Calculated properties

Ni3Si [Pm-3m] / PBEsol (remark: doubtful) / DOS within ~0.2 eV of EF: 0.452 states/eV per atom
ordered Hf₀.₅Zr₀.₅N [C2/m], (010) facet, 6.4 Å slab / PBEsol / DOS within ~0.2 eV of EF: 0.435 states/eV per atom
Ta₂VC₃ [Immm], (001) facet, 13.8 Å slab / r2SCAN / DOS within ~0.2 eV of EF: 0.556 states/eV per atom
hcp Al [P63/mmc], (10-10) surface, 12.3 Å film / revPBE+D3(BJ) (remark: doubtful) / DOS within ~0.2 eV of EF: 0.434 states/eV per atom
tetragonal tungsten silicide [I4/mmm] / PBE (remark: doubtful) / DOS within ~0.2 eV of EF: 0.090 states/eV per atom
SrPdPtAs₂ [P4/nmm], (110) facet, 4.4 Å slab / PBE / DOS within ~0.2 eV of EF: 0.590 states/eV per atom
ZrMoN₂ [P6̄m2], (112̄0) facet, 7.3 Å slab / PBEsol / DOS within ~0.2 eV of EF: 0.610 states/eV per atom
Ta2NbN3, (10-10) film, about 14 Å thick (on the ordered crystal's own axes), with P for the outermost N / PBEsol / DOS within ~0.2 eV of EF: 0.351 states/eV per atom
RuRh [R3̄m], (112̄0) facet, 5.4 Å slab / r2SCAN / DOS within ~0.2 eV of EF: 1.515 states/eV per atom
disilicon carbide [Imm2] / PBE / DOS within ~0.2 eV of EF: 0.139 states/eV per atom
AuCuSn₂ [P3̄m1], (101̄0) facet, 14.9 Å slab / PBEsol / DOS within ~0.2 eV of EF: 0.415 states/eV per atom
FeCoNi [I4mm], (100) surface, 5.0 Å film / PBE / DOS within ~0.2 eV of EF: 1.239 states/eV per atom / spin polarization near the Fermi level: -70.79 % / largest on-site spin moment: 2.866 Bohr magnetons
Sr₂CuO₄, slab model of the (001) surface, ~12 Å thick, indexed on the ordered crystal's axes / WC (remark: doubtful) / DOS within ~0.2 eV of EF: 0.602 states/eV per atom
TiCu₂ [Cmcm] / LDA / DOS within ~0.2 eV of EF: 0.516 states/eV per atom
TiVSi4 [Amm2], (010) surface, 8.7 Å film / r2SCAN / DOS within ~0.2 eV of EF: 0.525 states/eV per atom
CoPd, (11-20) film, about 8 Å thick / PBEsol / DOS within ~0.2 eV of EF: 1.193 states/eV per atom / spin polarization near the Fermi level: -84.05 % / largest on-site spin moment: 1.999 Bohr magnetons
zirconium(III) nitride, slab model of the (101̄0) surface, ≈8-Å-thick layer / LDA / DOS within ~0.2 eV of EF: 0.387 states/eV per atom
NbSSe [P-3m1] / PBE+D3(BJ) / DOS within ~0.2 eV of EF: 0.884 states/eV per atom
Cu₅Zn [P3̄m1], (101̄0) facet, 6.6 Å slab / BLYP (remark: doubtful) / DOS within ~0.2 eV of EF: 0.327 states/eV per atom
LaPtGe [I41md], (110) surface, 6.1 Å film / PBE / DOS within ~0.2 eV of EF: 0.713 states/eV per atom
KFe₂S₃ [Cmcm], (110) facet, 6.7 Å slab / PBEsol (remark: doubtful) / DOS within ~0.2 eV of EF: 0.489 states/eV per atom
FePtNi [P3m1] / PBEsol / DOS within ~0.2 eV of EF: 0.864 states/eV per atom / average Fermi velocity: 4.040 10⁵ m/s / spin polarization near the Fermi level: -57.59 % / largest on-site spin moment: 2.775 Bohr magnetons
Ta₃CN₂ [Amm2], (010) facet, 4.6 Å slab / PBE / DOS within ~0.2 eV of EF: 1.062 states/eV per atom
Hf₂Ti₂CN₃ [R3̄m], (112̄0) facet, 7.8 Å slab / optB88-vdW / DOS within ~0.2 eV of EF: 0.504 states/eV per atom